First-principles data

According to hybrid DFT (HSE06), a P antisite on the In site complexed with a Sn substitutional on In (PIn–SnIn) in cubic InP (F-43m, cubic) (most favourable atomic arrangement for each defect charge) (remark: the pair may not be bound) has a lowest principal value of the force dipole tensor at defect charge q = +2, Fermi level at the top of the valence band (positive when it dilates the crystal) of -6.6 eV, an intermediate principal component of the defect elastic dipole in charge state +2, Fermi energy at the valence-band maximum, positive for a defect that expands the host of -6.2 eV and a maximum eigenvalue of the elastic dipole tensor Pij for q = +2 and EF = E_VBM (positive = expansive) of 3.0 eV.

According to DFT (r2SCAN), Si on As's site next to interstitial H in zinc-blende GaAs (F-43m) (in its lowest form at each charge) has a minimum principal component of the elastic dipole tensor for q = 0 (positive = expansive) of 3.1 eV, an intermediate eigenvalue of the elastic dipole tensor in charge state 0 (positive for lattice expansion) of 3.1 eV and a maximum eigenvalue of the elastic dipole tensor Pij for q = 0 (positive = expansive) of 6.1 eV.

According to DFT (r2SCAN), the Pd interstitial (Pdᵢ) in wurtzite ZnO (in the most stable geometry along its diffusion pathway) (remark: a rival form or path lies close; the supercell may bias an open shell's anisotropy; not checked against measurements) has a lowest principal value of the force dipole tensor at defect charge q = +1, Fermi level at the top of the valence band (positive when it dilates the crystal) of 16.4 eV, an intermediate principal component of the defect elastic dipole in charge state +1, Fermi energy at the valence-band maximum, positive for a defect that expands the host of 17.0 eV and a maximum eigenvalue of the elastic dipole tensor Pij for q = +1 and EF = E_VBM (positive = expansive) of 20.3 eV.

At the DFT (r2SCAN) level, a Mg substitutional on Al complexed with an Y substitutional on Al (MgAl–YAl) in alpha-Al₂O₃ (most favourable atomic arrangement for each defect charge) (remark: the supercell may bias an open shell's anisotropy; not checked against measurements) shows a minimum principal component of the elastic dipole tensor for q = 0 (positive = expansive) of 20.1 eV, an intermediate eigenvalue of the elastic dipole tensor in charge state 0 (positive for lattice expansion) of 28.3 eV and a maximum eigenvalue of the elastic dipole tensor Pij for q = 0 (positive = expansive) of 33.2 eV.

At the DD-r2SCAN level, a La substitutional on Ca complexed with a Na substitutional on Ca (LaCa–NaCa) in cubic CaF₂ (most favourable atomic arrangement for each defect charge) (remark: not checked against measurements) shows a minimum principal component of the elastic dipole tensor for q = 0 (positive = expansive) of 5.9 eV, an intermediate eigenvalue of the elastic dipole tensor in charge state 0 (positive for lattice expansion) of 6.3 eV and a maximum eigenvalue of the elastic dipole tensor Pij for q = 0 (positive = expansive) of 6.8 eV.

At the DFT (r2SCAN) level, a Co substitutional on Ta complexed with a vacant Ta site (CoTa–VTa) in WC-type TaN (in the most stable geometry along its diffusion pathway) (remark: a rival form or path lies close; not checked against measurements) shows a lowest principal elastic dipole moment (positive sign: defect expands the lattice) of -32.9 eV, a second-largest principal component of the elastic dipole tensor (positive if the defect expands the lattice) of -8.6 eV and a P1 (elastic dipole principal values ordered P1 ≥ P2 ≥ P3, positive for dilatation of the crystal) of -5.3 eV.

According to hybrid DFT (HSE06), a Mg substitutional on Ga complexed with a Si substitutional on Ga (MgGa–SiGa) in monoclinic Ga₂O₃ (most favourable atomic arrangement for each defect charge) (remark: not checked against measurements) has a minimum principal component of the elastic dipole tensor for q = 0 (positive = expansive) of -4.2 eV, an intermediate eigenvalue of the elastic dipole tensor in charge state 0 (positive for lattice expansion) of -2.3 eV and a maximum eigenvalue of the elastic dipole tensor Pij for q = 0 (positive = expansive) of -0.4 eV.

At the DFT (r2SCAN) level, a Cl substitutional on O complexed with a vacant O site (ClO–VO) in rhombohedral LaAlO₃ (in the most stable geometry along its diffusion pathway) (remark: rough, as the host's stress is far from linear; the pair may not be bound; a rival form or path lies close; not checked against measurements) shows a lowest principal value of the force dipole tensor at defect charge q = +3, Fermi level at the top of the valence band (positive when it dilates the crystal) of 16.8 eV, an intermediate principal component of the defect elastic dipole in charge state +3, Fermi energy at the valence-band maximum, positive for a defect that expands the host of 18.4 eV and a maximum eigenvalue of the elastic dipole tensor Pij for q = +3 and EF = E_VBM (positive = expansive) of 27.1 eV.

According to DFT (r2SCAN), the Co interstitial (Coᵢ) in cubic Y₂O₃ (Ia-3, cubic) (in the most stable geometry along its diffusion pathway) (remark: the supercell may bias an open shell's anisotropy; not checked against measurements) has a lowest principal value of the force dipole tensor at defect charge q = +1, Fermi level at the top of the valence band (positive when it dilates the crystal) of 2.5 eV, an intermediate principal component of the defect elastic dipole in charge state +1, Fermi energy at the valence-band maximum, positive for a defect that expands the host of 2.5 eV and a maximum eigenvalue of the elastic dipole tensor Pij for q = +1 and EF = E_VBM (positive = expansive) of 7.0 eV.

According to hybrid DFT (HSE06), a La substitutional on Zr complexed with a Ti substitutional on Hf (LaZr–TiHf) in HfZrO₄ (Pc, monoclinic) (ordered alloy, lowest-energy configuration for each charge state) (remark: the supercell may bias an open shell's anisotropy; not checked against measurements) has a lowest principal value of the force dipole tensor at defect charge q = -2, Fermi level at the top of the valence band (positive when it dilates the crystal) of 11.9 eV, an intermediate principal component of the defect elastic dipole in charge state -2, Fermi energy at the valence-band maximum, positive for a defect that expands the host of 16.7 eV and a maximum eigenvalue of the elastic dipole tensor Pij for q = -2 and EF = E_VBM (positive = expansive) of 25.8 eV.

According to DFT (r2SCAN), vanadium (V, which isn't a vacancy) on Ga's site in CuAu-I ordered InGaAs2 (P-4m2) (an ordered alloy, in its lowest form at each charge) (remark: not checked against measurements) has a minimum principal component of the elastic dipole tensor for q = 0 (positive = expansive) of -0.3 eV, an intermediate eigenvalue of the elastic dipole tensor in charge state 0 (positive for lattice expansion) of 0.7 eV and a maximum eigenvalue of the elastic dipole tensor Pij for q = 0 (positive = expansive) of 0.7 eV.

At the DFT (r2SCAN) level, C on O's site next to La on Hf's site in monoclinic HfO2 (P21/c) (in its lowest form at each charge) (remark: the supercell may bias an open shell's anisotropy; not checked against measurements) shows a lowest principal value of the force dipole tensor at defect charge q = -2, Fermi level at the top of the valence band (positive when it dilates the crystal) of 21.2 eV, an intermediate principal component of the defect elastic dipole in charge state -2, Fermi energy at the valence-band maximum, positive for a defect that expands the host of 27.6 eV and a maximum eigenvalue of the elastic dipole tensor Pij for q = -2 and EF = E_VBM (positive = expansive) of 35.2 eV.

At the DFT (r2SCAN) level, a substitutional Au atom complexed with the H interstitial (Au_Si–Hᵢ) in diamond cubic Si (most favourable atomic arrangement for each defect charge) shows a lowest principal value of the force dipole tensor at defect charge q = -1, Fermi level at the top of the valence band (positive when it dilates the crystal) of -1.1 eV, an intermediate principal component of the defect elastic dipole in charge state -1, Fermi energy at the valence-band maximum, positive for a defect that expands the host of 1.8 eV and a maximum eigenvalue of the elastic dipole tensor Pij for q = -1 and EF = E_VBM (positive = expansive) of 8.3 eV.

At the DD-r2SCAN level, a Nb substitutional on Zr complexed with a Sc substitutional on Zr (NbZr–ScZr) in monoclinic ZrO₂ (P2₁/c, monoclinic) (most favourable atomic arrangement for each defect charge) (remark: not checked against measurements) shows a minimum principal component of the elastic dipole tensor for q = 0 (positive = expansive) of -8.6 eV, an intermediate eigenvalue of the elastic dipole tensor in charge state 0 (positive for lattice expansion) of -6.0 eV and a maximum eigenvalue of the elastic dipole tensor Pij for q = 0 (positive = expansive) of -4.4 eV.

According to DD-r2SCAN, a Ni substitutional on Al (NiAl) in cubic AlAs (most favourable atomic arrangement for each defect charge) (remark: not checked against measurements) has a lowest principal value of the force dipole tensor at defect charge q = -1, Fermi level at the top of the valence band (positive when it dilates the crystal) of -2.2 eV, an intermediate principal component of the defect elastic dipole in charge state -1, Fermi energy at the valence-band maximum, positive for a defect that expands the host of -2.2 eV and a maximum eigenvalue of the elastic dipole tensor Pij for q = -1 and EF = E_VBM (positive = expansive) of 1.4 eV.

According to DFT (PBEsol), a substitutional Se atom complexed with a monovacancy (SeC–VC) in cubic diamond (C) (in the most stable geometry along its diffusion pathway) (remark: depends on the cell's size; a rival form or path lies close; the same calculation in r2SCAN missed its lab check) has a minimum principal component of the elastic dipole tensor for q = 0 (positive = expansive) of -18.0 eV, an intermediate eigenvalue of the elastic dipole tensor in charge state 0 (positive for lattice expansion) of 30.3 eV and a maximum eigenvalue of the elastic dipole tensor Pij for q = 0 (positive = expansive) of 30.3 eV.

According to DD-r2SCAN, Ge on La's site next to Ge on La's site in hexagonal La2O3 (P-3m1) (in its lowest form at each charge) (remark: not checked against measurements) has a lowest principal value of the force dipole tensor at defect charge q = -2, Fermi level at the top of the valence band (positive when it dilates the crystal) of 1.1 eV, an intermediate principal component of the defect elastic dipole in charge state -2, Fermi energy at the valence-band maximum, positive for a defect that expands the host of 8.0 eV and a maximum eigenvalue of the elastic dipole tensor Pij for q = -2 and EF = E_VBM (positive = expansive) of 14.3 eV.

According to hybrid DFT (HSE06), an Y substitutional on Hf complexed with an Y substitutional on Hf (YHf–YHf) in tetragonal HfSiO₄ (I4₁/amd, tetragonal) (most favourable atomic arrangement for each defect charge) (remark: the pair may not be bound; not checked against measurements) has a lowest principal value of the force dipole tensor at defect charge q = -2, Fermi level at the top of the valence band (positive when it dilates the crystal) of 26.1 eV, an intermediate principal component of the defect elastic dipole in charge state -2, Fermi energy at the valence-band maximum, positive for a defect that expands the host of 26.5 eV and a maximum eigenvalue of the elastic dipole tensor Pij for q = -2 and EF = E_VBM (positive = expansive) of 29.3 eV.

At the DD-r2SCAN level, a Ge substitutional on Si complexed with a vacant N site (GeSi–VN) in beta-Si₃N₄ (P6₃/m, hexagonal) (most favourable atomic arrangement for each defect charge) (remark: not checked against measurements) shows a lowest principal value of the force dipole tensor at defect charge q = +1, Fermi level at the top of the valence band (positive when it dilates the crystal) of -9.0 eV, an intermediate principal component of the defect elastic dipole in charge state +1, Fermi energy at the valence-band maximum, positive for a defect that expands the host of 0.9 eV and a maximum eigenvalue of the elastic dipole tensor Pij for q = +1 and EF = E_VBM (positive = expansive) of 15.6 eV.

At the DD-r2SCAN level, Cd on Ga's site next to Zn on Ga's site in wurtzite GaN (P63mc) (in its lowest form at each charge) (remark: not checked against measurements) shows a lowest principal value of the force dipole tensor at defect charge q = -1, Fermi level at the top of the valence band (positive when it dilates the crystal) of 8.1 eV, an intermediate principal component of the defect elastic dipole in charge state -1, Fermi energy at the valence-band maximum, positive for a defect that expands the host of 14.4 eV and a maximum eigenvalue of the elastic dipole tensor Pij for q = -1 and EF = E_VBM (positive = expansive) of 17.5 eV.

According to HSEsol, an Y substitutional on Zr complexed with an Y substitutional on Zr (YZr–YZr) in tetragonal ZrSiO₄ (I4₁/amd, tetragonal) (most favourable atomic arrangement for each defect charge) (remark: the pair may not be bound; not checked against measurements) has a lowest principal value of the force dipole tensor at defect charge q = -2, Fermi level at the top of the valence band (positive when it dilates the crystal) of 24.3 eV, an intermediate principal component of the defect elastic dipole in charge state -2, Fermi energy at the valence-band maximum, positive for a defect that expands the host of 24.5 eV and a maximum eigenvalue of the elastic dipole tensor Pij for q = -2 and EF = E_VBM (positive = expansive) of 27.3 eV.

According to DFT (r2SCAN), a substitutional In atom complexed with the F interstitial (In_Ge–Fᵢ) in diamond-cubic Ge (most favourable atomic arrangement for each defect charge) (remark: the pair may not be bound) has a lowest principal value of the force dipole tensor at defect charge q = -2, Fermi level at the top of the valence band (positive when it dilates the crystal) of 7.5 eV, an intermediate principal component of the defect elastic dipole in charge state -2, Fermi energy at the valence-band maximum, positive for a defect that expands the host of 9.3 eV and a maximum eigenvalue of the elastic dipole tensor Pij for q = -2 and EF = E_VBM (positive = expansive) of 9.3 eV.

According to hybrid DFT (HSE06), the Fe interstitial (Feᵢ) in rutile GeO₂ (P4₂/mnm, tetragonal) (in the most stable geometry along its diffusion pathway) (remark: the supercell may bias an open shell's anisotropy; not checked against measurements) has a lowest principal value of the force dipole tensor at defect charge q = +2, Fermi level at the top of the valence band (positive when it dilates the crystal) of 7.9 eV, an intermediate principal component of the defect elastic dipole in charge state +2, Fermi energy at the valence-band maximum, positive for a defect that expands the host of 14.9 eV and a maximum eigenvalue of the elastic dipole tensor Pij for q = +2 and EF = E_VBM (positive = expansive) of 31.8 eV.

According to DFT (r2SCAN), a substitutional Cr atom complexed with a monovacancy (CrNb–VNb) in cubic Nb (Im-3m, cubic) (in the most stable geometry along its diffusion pathway) (remark: the same calculation in PBEsol missed its lab check) has a lowest principal elastic dipole moment (positive sign: defect expands the lattice) of -13.8 eV, a second-largest principal component of the elastic dipole tensor (positive if the defect expands the lattice) of -13.8 eV and a P1 (elastic dipole principal values ordered P1 ≥ P2 ≥ P3, positive for dilatation of the crystal) of -11.7 eV.

At the hybrid DFT (HSE06) level, a Pt substitutional on Ga (PtGa) in zinc-blende GaP (F-43m, cubic) (most favourable atomic arrangement for each defect charge) (remark: the spin is unsure; not checked against measurements) shows a lowest principal value of the force dipole tensor at defect charge q = +1, Fermi level at the top of the valence band (positive when it dilates the crystal) of -4.5 eV, an intermediate principal component of the defect elastic dipole in charge state +1, Fermi energy at the valence-band maximum, positive for a defect that expands the host of -4.5 eV and a maximum eigenvalue of the elastic dipole tensor Pij for q = +1 and EF = E_VBM (positive = expansive) of 6.1 eV.

At the DFT (r2SCAN) level, F on O's site next to a vacancy of O in wurtzite BeO (P63mc) (in its lowest form at each charge) (remark: not checked against measurements) shows a minimum principal component of the elastic dipole tensor for q = 0 (positive = expansive) of -3.1 eV, an intermediate eigenvalue of the elastic dipole tensor in charge state 0 (positive for lattice expansion) of 0.1 eV and a maximum eigenvalue of the elastic dipole tensor Pij for q = 0 (positive = expansive) of 10.2 eV.

At the hybrid DFT (HSE06) level, a N substitutional on C complexed with a N substitutional on C (NC–NC) in 4H-SiC (most favourable atomic arrangement for each defect charge) (remark: the pair may not be bound; not checked against measurements) shows a lowest principal value of the force dipole tensor at defect charge q = +2, Fermi level at the top of the valence band (positive when it dilates the crystal) of -14.2 eV, an intermediate principal component of the defect elastic dipole in charge state +2, Fermi energy at the valence-band maximum, positive for a defect that expands the host of -4.7 eV and a maximum eigenvalue of the elastic dipole tensor Pij for q = +2 and EF = E_VBM (positive = expansive) of -3.9 eV.

At the hybrid DFT (HSE06) level, a Li substitutional on Al complexed with a Li substitutional on Al (LiAl–LiAl) in wurtzite AlN (most favourable atomic arrangement for each defect charge) (remark: the pair may not be bound; not checked against measurements) shows a lowest principal value of the force dipole tensor at defect charge q = -2, Fermi level at the top of the valence band (positive when it dilates the crystal) of -4.5 eV, an intermediate principal component of the defect elastic dipole in charge state -2, Fermi energy at the valence-band maximum, positive for a defect that expands the host of 17.6 eV and a maximum eigenvalue of the elastic dipole tensor Pij for q = -2 and EF = E_VBM (positive = expansive) of 20.7 eV.

According to DFT (r2SCAN), Ni on Sn's site in rutile SnO2 (P42/mnm) (in its lowest form at each charge) (remark: the supercell may bias an open shell's anisotropy; not checked against measurements) has a lowest principal value of the force dipole tensor at defect charge q = -2, Fermi level at the top of the valence band (positive when it dilates the crystal) of -0.8 eV, an intermediate principal component of the defect elastic dipole in charge state -2, Fermi energy at the valence-band maximum, positive for a defect that expands the host of -0.5 eV and a maximum eigenvalue of the elastic dipole tensor Pij for q = -2 and EF = E_VBM (positive = expansive) of 3.1 eV.

According to DFT (r2SCAN), Bi on Zn's site in ZnTe (F-43m) (in its lowest form at each charge) (remark: not checked against measurements) has a lowest principal value of the force dipole tensor at defect charge q = -1, Fermi level at the top of the valence band (positive when it dilates the crystal) of 8.7 eV, an intermediate principal component of the defect elastic dipole in charge state -1, Fermi energy at the valence-band maximum, positive for a defect that expands the host of 9.3 eV and a maximum eigenvalue of the elastic dipole tensor Pij for q = -1 and EF = E_VBM (positive = expansive) of 10.5 eV.

According to hybrid DFT (HSE06), a Hf substitutional on Si complexed with the O self-interstitial (Hf_Si–Oᵢ) in low quartz (SiO₂) (most favourable atomic arrangement for each defect charge) (remark: depends on the cell's size; not checked against measurements) has a lowest principal value of the force dipole tensor at defect charge q = -2, Fermi level at the top of the valence band (positive when it dilates the crystal) of -0.4 eV, an intermediate principal component of the defect elastic dipole in charge state -2, Fermi energy at the valence-band maximum, positive for a defect that expands the host of 12.7 eV and a maximum eigenvalue of the elastic dipole tensor Pij for q = -2 and EF = E_VBM (positive = expansive) of 14.4 eV.

At the DFT (r2SCAN) level, an As antisite on the B site complexed with an As antisite on the B site (AsB–AsB) in cubic BAs (F-43m, cubic) (most favourable atomic arrangement for each defect charge) (remark: not checked against measurements) shows a lowest principal value of the force dipole tensor at defect charge q = +1, Fermi level at the top of the valence band (positive when it dilates the crystal) of 20.8 eV, an intermediate principal component of the defect elastic dipole in charge state +1, Fermi energy at the valence-band maximum, positive for a defect that expands the host of 32.4 eV and a maximum eigenvalue of the elastic dipole tensor Pij for q = +1 and EF = E_VBM (positive = expansive) of 37.9 eV.